Within PBEsol, diffusion of the Ni self-interstitial along the (111) twin boundary in MnP-type NiSi (remark: not checked against measurements) is found to have a segregation energy from the same defect in bulk NiSi (negative if bound) of -1.21 eV.